Calculated properties

When Cu2IrIn in P4/mmm, no. 123 is calculated with DFT-r2SCAN, the Cu–Cu nearest-neighbor distance is 2.72 Å and the minimum Ir–In interatomic distance is 2.72 Å.
We ran r2SCAN+rVV10 on C6H18N16O6 in P-1 and found that its valence-band separation Ev1 − Ev2 is 0.19 eV.